DFT results

CuPt3 (R-3m), (10-10) slab, 5.5 Å thick film | N12 (remark: doubtful: it includes the strain energy of another functional's geometry) | surface energy: 2.0 J/m2
Cu3Ni3Ti2 (R32) | EAM (force field) | elastic constant C44: 42.13 GPa | Poisson's ratio (Hill average): 0.416 | longitudinal speed of sound in a polycrystal: 4.250 km/s | transverse speed of sound in a polycrystal: 1.610 km/s | elastic Debye temperature: 230.2 K
Fe2Si3Ge5As3P5 (P1) | PBEsol (remark: doubtful) | hole mass (harmonic mean over directions): 1.961 m_e
AgLi2AsS4 (I-42m), (100) slab, 5.5 Å thick film | sX-LDA | ionization energy: 6.5 eV
HfZrCr4 (F-43m), Sc substituting for Hf, 1 in 4 | HSE06 | substitution energy: 0.8 eV
Ir2Co (C2/m) | LDA | net magnetic moment: 0.5 μB/atom
InGaAsSb (P2221), (110) surface, 17.3 Å film | HSE12+SOC | calculated band gap: 1.0 eV
ZrSn2S2Se4 (C2/m), sheet, 2 layers | HISS | ionization energy: 6.8 eV
BiAg2SbSe4 (Imma), substitutional Te impurity at the Se site (next to 3 Ag, 1 Bi and 2 Sb), substituted fraction x = 1/16 | r2SCAN | substitution energy: 0.3 eV
La3Rh2In3 (P31m), neutral In interstitial, 24-atom cell | MS-PBEl | density of states within about 0.4 eV of the Fermi level: 0.649 states/eV per atom
Bi2UO6 (P-3m1), (11-20) slab, 7.7 Å thick film | HSE06 | calculated band gap: 3.0 eV
PdFeSb4 (P2_1/c) | HSE06 (remark: doubtful: it includes the strain energy of another functional's geometry) | formation energy: 0.0 eV/atom